Calculated properties

Formula & Symmetry & Functional & Result \\
\hline
hexagonal BiNbMg$_{14}$ & P$\bar{6}$m2, No. 187 & DFT (r2SCAN) & density of states at the Fermi level 0.50 per eV per atom \\
A15 V$_{3}$Ge & - & DFT (r2SCAN) & reflectivity at 450 nm 59 %; reflectivity at 550 nm 59 %; reflectivity at 633 nm 60 %; reflectivity at 650 nm 60 % \\
monoclinic ordered VTe$_{1.5}$Se$_{0.5}$ & C2/m, No. 12 & r²SCAN+rVV10 & orbital-resolved DOS at E$_{F}$ for V 3d (eV⁻¹ per V atom) 0.89; orbital-resolved DOS at E$_{F}$ for Te 5s (eV⁻¹ per Te atom) 0.008; orbital-resolved DOS at E$_{F}$ for Te 5p (eV⁻¹ per Te atom) 0.28; orbital-resolved DOS at E$_{F}$ for Se 4p (eV⁻¹ per Se atom) 0.15 \\
tetragonal NiCa$_{2}$O$_{4}$ & I4/mmm, No. 139 & r²SCAN+U & d ln μ/d ln V of the magnetic moment μ 3.00; B 134 GPa \\
trigonal SnLiKCl$_{6}$ & P$\bar{3}$1c, No. 163 & r²SCAN+rVV10 & theoretical electronic band gap 3.6 eV \\
tetragonal Pt$_{3}$NbLa$_{2}$Ge$_{4}$ & P$\bar{4}$m2, No. 115 & DFT (r2SCAN) & magnetization M 0.0 μB/atom \\
CdFe2PaO6 & P1 & r²SCAN+U & formation energy from the elements -2.3 eV per atom \\
orthorhombic RuMn$_{3}$Nb$_{4}$ & Pmmm, No. 47 & DFT (r2SCAN) & unscreened intraband plasma energy 4.73 eV; minimum Drude plasma frequency over polarization directions 4.09 eV; lowest volume plasmon energy E$_{p}$ 10.80 eV; absorptance averaged over the solar spectrum in the opaque limit 40 %; visible transmittance T$_{vis}$ at a film thickness of 10 nm 9 %; hyperbolic bandwidth 0.00 eV \\
tetragonal BiAgRb$_{2}$Cl$_{6}$ & I4/m, No. 87 & r²SCAN+rVV10 & electron DOS effective mass 1.4 mₑ; effective density of states in the conduction band at 300 K 4.1e+19 cm^-3; energy separation to the next conduction band 1.29 eV; m$_{h}$ 0.59 mₑ; hole DOS mass m$_{dh}$ 1.2 mₑ; effective valence band density of states (300 K) 3.2e+19 cm^-3 \\
orthorhombic Ir$_{3}$Rh$_{3}$W$_{2}$ & Amm2, No. 38 & DFT (r2SCAN) & average QTAIM charge of W 1.24 e; average QTAIM charge of Rh -0.29 e; average QTAIM charge of Ir -0.54 e \\
triclinic C$_{7}$H$_{10}$NO$_{5}$P & P$\bar{1}$, No. 2 & r²SCAN+rVV10 shifted to the HSE06 gap & refractive index at 46° from [001] at a wavelength of 589 nm 1.54; refractive index at 589 nm for light polarized at 38° to b 1.85; refractive index at 49° from [001] at a wavelength of 589 nm 1.90 \\
LiPu2Cl8 & C2/m & r²SCAN+rVV10 & average QTAIM charge of Li 0.91 e; average QTAIM charge of Pu 2.18 e; average QTAIM charge of Cl -0.66 e \\
Y8P3SeS4 & R-3m & DFT (r2SCAN) & maximum ρλ over the transport axes 20.0 ×10⁻¹⁶ Ω m² \\
orthorhombic Mo$_{8}$W$_{3}$Nb & Cmmm, No. 65 & DFT (r2SCAN) & maximum ρλ over the transport axes 8.48 ×10⁻¹⁶ Ω m² \\
monoclinic Sc$_{5}$Te & Cm, No. 8 & DFT (r2SCAN) & tellurium electric field gradient (V$_{zz}$) -19.4 ×10²¹ V/m²; quadrupole asymmetry parameter for tellurium 0.28 \\
tetragonal AlIr$_{2}$Fe$_{4}$Si & P$\bar{4}$m2, No. 115 & DFT (r2SCAN) & Fe 3d orbital occupancy per atom 6.8; centroid of the occupied Fe 3d PDOS (E$_{F}$ = 0) -2.68 eV; Ir 5d orbital occupancy per atom 8.2; centroid of the occupied Ir 5d PDOS (E$_{F}$ = 0) -3.77 eV; Al 3p orbital occupancy per atom 2.6; centroid of the occupied Al 3p PDOS (E$_{F}$ = 0) -4.28 eV \\